Compound	Case	Method	Bond length O-Y (at the defect) [Å]
cubic calcium fluoride	Y–O complex (Y(Ca)–O(F)), charge 0, C3v symmetry	HSE06 at r2SCAN's lattice	2.091